DFT results

At the optB88-vdW level, ordered In₂Se₂.₅S₀.₅ in Cm, No. 8 (remark: doubtful: it includes the strain energy of another functional's geometry) shows an alloy formation enthalpy from the Cm parent compounds In₂S₃ and In₂Se₃ of 5.547 meV per atom.